Simulation summary

Task: estimate the r2SCAN+rVV10 result for N-covered Ni(100) at a coverage of 1.0 N atoms/nm², starting from the clean surface (0.96 nm² cell) (remark: from a provisional projection; its electronic state is in doubt).
Answer: mean ICOHP per N-Ni bond, added N with 5 Ni neighbors -2.94 eV and average N–Ni ICOBI of added N atoms coordinated to 5 Ni 0.41